DFT results

Compound, System, Method, Remark, Result
clean (0001) face of Al2O3 in the alpha phase, "surface Al atom (bonded to 3 O, and to Cl of the adsorbate; 0.5 Å above the adsorbate-free surface's top heavy atom) beside reacted WOCl4 (split into Cl2OW (on Al and O) and 2 × Cl (on Al)), 0.73 nm⁻² coverage", r²SCAN on r²SCAN+rVV10 geometries, other products may be lower, "ground-state q_Bader(Al) 2.47 e; Bader charge on core-ionised Al, counting the hole's positive charge 2.90 e"
bare Al(111), "surface Al atom (bonded to 9 Al, and to Cl of the adsorbate; 0.2 Å above the adsorbate-free surface's top heavy atom) beside reacted SiHCl3 (split into Cl2HSi (on Al) and Cl (on Al)), coverage 0.91 per nm²", r²SCAN on r²SCAN+rVV10 geometries, other products may be lower, "ground-state q_Bader(Al) 0.34 e; Bader charge on core-ionised Al, counting the hole's positive charge -0.95 e"
"Ir(111), with a quarter layer of O in fcc hollows (2×2)", "Al atom (in C3H9AlN; bonded to N, and to O and 2 Ir of the surface) of reacted AlH3(NMe3) (split into C3H11AlN (on Ir and O) and H (on Ir)), coverage 0.98 per nm²", r²SCAN on r²SCAN+rVV10 geometries, other products may be lower, "ground-state q_Bader(Al) 2.33 e; Bader charge on core-ionised Al, counting the hole's positive charge 2.09 e; ΔN_Bader of the adsorbate (core-hole state minus ground state, overestimates charge transfer) 1.16"
clean AlN(10-10), "surface Al atom (bonded to 3 N, and to F of the adsorbate; 0.1 Å below the adsorbate-free surface's top heavy atom) beside intact adsorbed hexafluorobutadiene, 1.08 nm⁻² coverage", r²SCAN on r²SCAN+rVV10 geometries, "at best metastable, as a reacted form is lower", "ground-state q_Bader(Al) 2.41 e; Bader charge on core-ionised Al, counting the hole's positive charge 2.71 e"
"Ru(0001), with a full layer of H in fcc hollows", "Al atom (bonded to 3 N, and to Ru of the surface) of intact adsorbed Al(NMe2)3, coverage 0.99 per nm²", r²SCAN on r²SCAN+rVV10 geometries, a bond of the surface opens, "ground-state q_Bader(Al) 2.37 e; Bader charge on core-ionised Al, counting the hole's positive charge 2.29 e; ΔN_Bader of the adsorbate (core-hole state minus ground state, overestimates charge transfer) 1.00"
4H-SiC, "pair made of Cl substituting for C and Al substituting for Si (Cl_{C}–Al_{Si}), 4H polytype, charge +2, on the Si site with 4 C at 1.88 to 1.89 Å and the C site with 4 Si at 1.89 Å, atom: Al with 3 C at 1.91 Å and 1 Cl at 2.38 Å, part of the defect", DFT-r2SCAN, -, Al Bader charge q (ground state) 2.31 e